With HSE06, we obtain for an O vacancy near the interface between amorphous Al2O3 and bixbyite In2O3(001), Al2O3 on top (5.2 Å into the a-Al2O3 from interface 1) (remark: one site in one model; the defect moves or rebonds away from this site; a nearby site is lower; a lower state of another sort isn't counted; a lower structure may be missing; this method missed its lab check) a thermodynamic charge transition level ε(+2/+1) above the valence-band maximum of bixbyite In2O3 of 2.34 eV.